With harmonic transition-state theory on r²SCAN+rVV10//rev-vdW-DF2, we obtain for the reaction HfCl4* + SiCl3* → HfCl3* + SiCl4* on Si-terminated HfSi(210) (axes b < c < a) (remark: the same calculation in rev-vdW-DF2 missed its lab check on barriers; further bonds break past the saddle) a log10 of the forward rate constant in s⁻¹ (200 °C, per site at unit coverages) of -9.6, a log10 of the forward rate constant in s⁻¹ (300 °C, per site at unit coverages) of -5.4, a log10 of the forward rate constant in s⁻¹ (400 °C, per site at unit coverages) of -2.5 and a log10 of the backward rate constant in s⁻¹ (300 °C, per site at unit coverages) of 13.1.

With r²SCAN+rVV10, we obtain for an adsorbed In monomer on Si(100)-(2×1) with one Cl at each end of every surface dimer (remark: may depend on the cell and k-mesh) a distance to the nearest Cl atom (at the easiest hop's saddle) of 2.76 Å, a height above the clean surface's outermost atom (at the easiest hop's saddle) of 1.89 Å, a Bader charge (at the easiest hop's saddle) of 0.78 e and a magnitude of its Hirshfeld spin moment (at the easiest hop's saddle) of 0.00 μB.

Calculations on the complex formed by a substitutional zinc impurity at the aluminum site and a missing oxygen atom in alpha-Al2O3 (No. 167) (charge 0, spin 1/2, about C1 symmetry, nucleus: O with 4 Al at 1.85 to 2.01 Å, 4.01 Å from the atom with the most spin) with r²SCAN on HSE06 geometries yield a quadrupole coupling eQVzz/h of ¹⁷O of 2.85 MHz and a net spin on the atom (in its Voronoi cell) of 0.031 electrons.

Calculations on N adatom layer on Ti5Si3(0001) terminated by both Si and Ti atoms (slab cell with a surface area of 1.44 nm²) with RPBE//rev-vdW-DF2 (remark: not checked against measurements; the surface itself rearranges; may be far too high, as forms that rebuild the surface were set aside) yield a mean formation energy per adsorbate (16.7 per nm², against N2(g)) of -0.98 eV.

Calculations on a substitutional barium impurity at the hafnium site in ordered Hf0.5Zr0.5O2 (No. 2) (ordered alloy) with r²SCAN with HSE06 band edges + a polaron self-interaction correction (remark: a charge may not be stable) yield a zero phonon line (electron capture at charge -1) of 3.74 eV, a relaxation energy (electron capture at charge -1) of 1.28 eV, a mean phonon energy (electron capture at charge -1) of 70 meV, a lower bound on the Huang Rhys factor (electron capture at charge -1) of 18.4, a classical barrier to nonradiative capture (electron capture at charge -1) of 1.18 eV and an emission width at 300 K (electron capture at charge -1) of 0.75 eV.

Calculations on the reaction SiH2* → SiH* + H* (decomposition of an adsorbed fragment; the group's H moves to a surface Ge atom that is bonded to its site) bridging neighbouring atoms of two dimers in one row (Ge and Ge) on otherwise clean Ge(001)-2×1, strained by −3.0% in its plane (2.41 nm² cell) with HSE06-D3(BJ)//r²SCAN+rVV10 (remark: not checked against measurements) yield a reaction energy (to the product, at the best site found) of -0.16 eV.

Calculations on an As dangling bond (backed by one Al, one Ga and one In) near the interface of Al2O3 on As-terminated In0.5Ga0.5As(001) (1.0 Å into the In0.5Ga0.5As from interface 2, the lower As-terminated (001) face of In0.5Ga0.5As against Al2O3, total charge 0, reaction: As-H + NH3 → As-NH2 + H2) with r²SCAN + transition-state theory with a kT/h prefactor (remark: one path at one site in one model; not checked against measurements) yield a log10 of the zero-point-corrected forward rate per second (at 125 °C) of -15.3, a log10 of the zero-point-corrected forward rate per second (at 400 °C) of -3.5, a log10 of the zero-point-corrected reverse rate per second (at 125 °C) of 0.3 and a log10 of the zero-point-corrected reverse rate per second (at 400 °C) of 5.7.

With DFT-r2SCAN, we obtain for Si-substituted BAs (F-43m, B-site dopant fraction 3.12%, dopant concentration 1.1×10²¹ cm⁻³) (periodic neutral impurities, r2SCAN lattice of the undoped host, spin-orbit coupling neglected) (remark: not checked against measurements) a shift of the valence band edge on doping (aligned at the host's cores) of -0.048 eV, a spectral weight kept by the valence band edge of 99 %, a share of the valence band edge on Si of 1.2 %, a shift of the conduction band edge on doping (aligned at the host's cores) of -0.114 eV, a spectral weight kept by the conduction band edge of 99 % and a share of the conduction band edge on Si of 4.1 %.

With r²SCAN+rVV10, we obtain for Mn on Mo's site beside an adatom of H in free-standing monolayer 2H-MoSe2 (remark: the same atoms are lower as another defect; such values missed their lab check) a transition level above valence band (+1/0) of 0.33 eV, a transition level below conduction band (+1/0) of 1.24 eV, a transition level relative to the vacuum level (+1/0) of -5.25 eV, a transition level above valence band (0/-1) of 1.12 eV, a transition level below conduction band (0/-1) of 0.45 eV and a transition level relative to the vacuum level (0/-1) of -4.46 eV.

Calculations on a C atom (bonded to H, 2 C and Co; one of 5 alike) of intact adsorbed CoCp(CO)2 on pristine MgO(100) (adsorbed at a surface density of 0.71 × 10¹⁴ per cm²) with HSE06 ΔSCF on r²SCAN+rVV10 geometries (remark: not checked against measurements; less sure, as electrons probably drifted into a level that the hole pulls down) yield a core-level C 1s binding-energy shift (relative to C bonded to H, 2 C and Co in gaseous CoCp(CO)2) of -0.36 eV.

Calculations on an O atom (bonded to 2 In and 1 Zn at 1.88 to 2.06 Å) in amorphous 3:2:1 indium-gallium-zinc oxide (defect-free quenched configuration #7) with LAK on r²SCAN geometries (remark: such values missed their lab check; a learned potential made the glass) yield a quadrupole coupling C_Q of ¹⁷O of 4.03 MHz.

Calculations on initially bare Nb(110), after adsorbing 4.3 F per nm² (0.92 nm² cell) with r²SCAN+rVV10 (remark: this method missed its lab check on level shifts) yield a work function of 4.48 eV and a change in work function from the unmodified surface of -0.21 eV.

Calculations on the complex formed by a substitutional indium impurity at the hafnium site and a substitutional titanium impurity at the hafnium site in monoclinic HfO2 (charge 0, spin 1/2, about C1 symmetry, nucleus: In with 7 O at 2.10 to 2.40 Å, part of the defect, 2.34 Å from the atom with the most spin) with r²SCAN on HSE06 geometries (remark: a lower, rearranged state exists; the isotropic part lacks core polarization) yield an isotropic ¹¹⁵In hyperfine coupling a of -40.8 MHz and an axial ¹¹⁵In hyperfine coupling b (A∥ = a + 2b) of -1.07 MHz.

Calculations on a Si vacancy near the heterointerface of Si0.75Ge0.25 coherently grown on Si(001) (d_int = 3.4 Å (in Si0.75Ge0.25, from interface #1)) with TASK (remark: one site in one model; one charge is only metastable; the same calculation in HSE06 missed its lab check) yield a transition level above valence band of Si0.75Ge0.25 (+2/+1) of -0.35 eV.

With PBEsol on HSE06 geometries, we obtain for the complex formed by a substitutional sulfur impurity at the oxygen site and a substitutional sulfur impurity at the oxygen site in wurtzite OZn (No. 186) (charge +1, spin 1/2, about Cs symmetry, nucleus: S with 4 Zn at 2.27 to 2.34 Å, part of the defect and with the most spin, mean of 2 alike) (remark: this charge is never the stable one) a quadrupole coupling eQVzz/h of ³³S of -12.0 MHz and a net spin on the atom (in its Voronoi cell) of 0.239 electrons.

Calculations on a free-standing (100) film of 8 cation layers cut from anatase (I41/amd) TiO2 (2×1 cell, with 2 × (O replaced by 2 Cl) on each face per 72 Å² cell) with r²SCAN+rVV10 (remark: not checked against measurements) yield a mean bond length of Cl bound to 1 cation (at the surface) of 2.21 Å, a mean Bader charge of Cl bound to 1 cation (at the surface) of -0.52 e, a mean bond length of Cl bound to 2 cations (at the surface) of 2.48 Å, a mean Bader charge of Cl bound to 2 cations (at the surface) of -0.58 e, a mean bond length of O bound to 2 cations (at the surface) of 1.81 Å and a mean Bader charge of O bound to 2 cations (at the surface) of -1.01 e.